First-principles data

[RPBE on rescaled rev-vdW-DF2 geometries] (111) face of rhodium with one silver atom incorporated substitutionally in its first atomic layer (remark: the same calculation in rev-vdW-DF2 missed its lab check on pure metals): reaction energy ΔE for host + Ag(s) → Ag-substituted host + Rh(s) = 0.07 eV, ΔE_seg (this site minus the equivalent site at 4.3 Å depth) = -1.14 eV
[BEEF-vdW on rescaled rev-vdW-DF2 geometries] single silver solute atom on a substitutional site 4.2 Å below the (0001) surface of ruthenium (remark: the same calculation in rev-vdW-DF2 missed its lab check on pure metals): reaction energy ΔE for host + Ag(s) → Ag-substituted host + Ru(s) = 1.77 eV
[r2SCAN+rVV10 on rescaled rev-vdW-DF2 geometries] one I atom replacing one Si atom 0.6 Å under the Si-terminated (111) face of TiSi₂ in the C54 structure, I relaxes to an off-site position, axes chosen so that a < b < c (remark: the same calculation in rev-vdW-DF2 missed its lab check on pure metals; the clean surface is partly reconstructed): incorporation energy of I in place of Si (I supplied by gaseous HI minus ½ H₂, displaced atom going to crystalline Si) = -0.85 eV, ΔE_seg (this site minus the equivalent site at 4.4 Å depth) = -3.65 eV
[BEEF-vdW on rescaled rev-vdW-DF2 geometries] Ti_Si in tetragonal MoSi₂(110) (Mo/Si termination, site depth 2.3 Å) (remark: the same calculation in rev-vdW-DF2 missed its lab check on pure metals): reaction energy ΔE for host + Ti(s) → Ti-substituted host + Si(s) = 0.64 eV, ΔE_seg (this site minus the equivalent site at 4.5 Å depth) = -0.25 eV
[RPBE on rescaled rev-vdW-DF2 geometries] Br-doped stepped Mo(321) (one dopant atom on the Mo site 0.7 Å below the surface), Br shifts off the site during geometry optimization (remark: the same calculation in rev-vdW-DF2 missed its lab check on pure metals): incorporation energy of Br in place of Mo (Br supplied by gaseous HBr minus ½ H₂, displaced atom going to crystalline Mo) = -0.62 eV, ΔE_seg (this site minus the equivalent site at 4.0 Å depth) = -4.86 eV
[r2SCAN+rVV10 on rescaled rev-vdW-DF2 geometries] O in place of one Si atom 5.0 Å below the Ni/Si-terminated NiSi(010) surface, axes b < a < c, O relaxes off the site (remark: the same calculation in rev-vdW-DF2 missed its lab check on pure metals): substitution energy of O for Si (O referenced to gas-phase H₂O minus H₂, Si to solid Si) = 3.17 eV
[BEEF-vdW on rescaled rev-vdW-DF2 geometries] single carbon solute atom on a substitutional site 1.8 Å below the (100) surface of iridium, C shifts off the site during geometry optimization (remark: the same calculation in rev-vdW-DF2 missed its lab check on pure metals; the real surface reconstructs, unlike this one): substitution energy of C for Ir (C referenced to gas-phase CH₄ minus 2 H₂, Ir to solid Ir) = 2.01 eV, ΔE_seg (this site minus the equivalent site at 3.8 Å depth) = -2.34 eV